Calculated properties

intermetallic Gd3Mg3CuGa2 in P-62m, No. 189 was studied in r²SCAN, where its worst-axis ρ0λ equals 77.7 ×10⁻¹⁶ Ω m². Within r²SCAN, intermetallic Sr6PdPt2 in P-31m, No. 162 is found to have a DOS at the Fermi level (SOC included) of 0.49 per eV per atom. Within r²SCAN, MnCo5 in C2/m is found to have a ⟨V_Bader⟩(Mn) of 10.7 Å³ and a ⟨V_Bader⟩(Co) of 11.5 Å³. Cs3Ho3US8 (cesium holmium uranium sulfide) in R-3m, No. 166 was studied in r2SCAN+rVV10, where its in-plane (ab) hole effective mass equals 10 mₑ.